Computed values

- reaction TiCpCl3* → Ti(cyclo[CCHCHCHCH])Cl3* + H* on Si-terminated C54-TiSi2(111) precovered with 5.1 I per nm², simulation cell of 1.36 nm² in the surface plane: r2SCAN+rVV10//rev-vdW-DF2 (remark: the same calculation in rev-vdW-DF2 missed its lab check on clean surfaces' barriers; the barrier may be too high, as the path starts above the reactants' lowest state; the surface itself rearranges; the layer rearranges into a higher form than its reference, and a lower one may exist) intrinsic activation energy of the surface step, from the adsorbed reactant 1.83 eV, E_a,app (from the gas-phase reactant) 1.21 eV, change in apparent activation energy relative to the clean surface, both measured from the gas phase 0.78 eV
- amorphous Ga-Zn oxide (Ga:Zn = 1:1), O atom (neighbours Ga at 1.84 Å (which has 4 O), Zn at 1.93 Å (4 O), Zn at 2.12 Å (4 O), Zn at 2.20 Å (4 O)), defect-free, quenched sample 8, 1 eV broadening, energy scale calibrated to ZnO's measured peak: LAK with a full core hole on r2SCAN geometries (remark: not checked against measurements; a learned potential made the glass) O K-edge absorption cross section at the 1st of 2 peaks 1.38 Mb, O K-edge XANES peak height (absolute cross section, 2nd of 2 peaks) 0.43 Mb
- monoclinic (P21/c) HfO2 with Sr on 6.25% of the cation sites and W on 6.25% of the cation sites, stress-free, one quasi-random Hf28Sr2W2O64 cell: DFT-HSE06 (remark: not checked against measurements) calculated energy gap (counting any defect levels) 3.93 eV
- α-cristobalite SiO2(101) with 4.9 single silanols per nm², reaction O-InEt2* + H2O → O-InEt(OH)* + C2H6 (co-reactant's ligand exchange; following O-H* + InEt3 → O-InEt2* + C2H6; the grafted In is bonded to one O and one OH of the surface), 1.63 nm² cell: HSE06-D3(BJ)//r2SCAN+rVV10 with a ωB97M-V cluster correction (remark: not checked against measurements) reaction energy with reactants and products at infinite separation -0.29 eV, ΔE_rxn from separated reactants to products still adsorbed on the surface -0.62 eV, gaseous product desorption energy 0.33 eV
- the reaction AlH2Br* → AlHBr* + H* on Al-terminated D023-ZrAl3(110): harmonic transition-state theory on optB88-vdW//rev-vdW-DF2 (remark: the same calculation in rev-vdW-DF2 missed its lab check on barriers) log10 k_fwd (s⁻¹) at 200 °C 9.8, log10 k_fwd (s⁻¹) at 300 °C 10.5, log10 k_fwd (s⁻¹) at 400 °C 10.9, log10 of the site-normalized backward rate constant in s⁻¹ at unit coverages, 300 °C 11.9, reactive sticking coefficient at 300 °C (log10) 0.0
- monoclinic ZrO2 (P2_1/c), Nb_Zr-v_O pair, charge +2, spin 1/2, on the O site with 3 Zr at a mean 2.09 Å, about C1 symmetry, nucleus: Zr with 7 O at 2.05 to 2.28 Å, 3.4 Å from the atom with the most spin: DFT-HSE06 Voronoi spin population of the atom 0.006 electrons, spin-up minus spin-down s occupation in the atom's PAW sphere 0.002 electrons, atomic d spin population ρ_d (PAW sphere) 0.004 electrons
- Ru/o-ZrO2/Ru stack in short circuit ((111)-oriented Pca2_1 film, (0001)-oriented metal), 6 cation planes thick, hcp Ru strained to fit the film, abrupt single-domain model, polarization counted from cubic fluorite, with 1/2 H added for each outermost cation at its top interface, polarized toward the top interface: TASK on r2SCAN+rVV10 geometries (remark: not checked against measurements) through-thickness electric field in the film (positive along P, negative against it) 0.7 MV/cm
- monoclinic (P21/c) ZrO2 with N on 3.12% of the anion sites and Cl on 3.12% of the anion sites, stress-free, Zr32O60N2Cl2 cell: DFT (LDA) tr(ε^S)/3 (static, relative) 20.0, lowest eigenvalue of the clamped static dielectric tensor 16.6, middle principal static relative permittivity at fixed strain 20.8, highest principal static relative permittivity at constant strain 22.6
- monoclinic HfO2 (P21/c), Mg on Hf's site next to Nb on Hf's site, charge 0, spin 1/2, about C1 symmetry, nucleus: O with 1 Mg at 2.17 Å and 2 Hf at 2.17 to 2.23 Å, with the most spin: DFT-HSE06 (remark: this charge is never the stable one) isotropic hyperfine parameter a for ¹⁷O -44.5 MHz, ¹⁷O dipolar hyperfine coupling T (A∥ = a_iso + 2T) -126 MHz, e²qQ/h for ¹⁷O -14.9 MHz, quadrupolar asymmetry parameter η_Q 0.08, Voronoi spin population of the atom 0.860 electrons, spin-up minus spin-down s occupation in the atom's PAW sphere 0.012 electrons
- bare wurtzite ZnO(10-10), top Zn atom (originally bonded to 3 O) carrying 1 dmae (the surface has 1 H on its O atoms; dmae = 2-dimethylaminoethoxide), 1.34 nm² cell: r2SCAN+rVV10 outward movement of the Zn atom 0.22 Å, N_b(Zn–surface), remaining 2
- reaction cyclo[CH2CH2CH2CH2CH]* → cyclo[CH2CH2CH2CHCH]* + H* on Al-terminated Ni2Al3(10-11): r2SCAN+rVV10//rev-vdW-DF2 (remark: the same calculation in rev-vdW-DF2 missed its lab check) intrinsic activation energy of the surface step, from the adsorbed reactant 1.16 eV
- zincblende AlSb, Bi_Sb: r2SCAN+rVV10 with HSE06 band edges sole stable charge state 0.00 e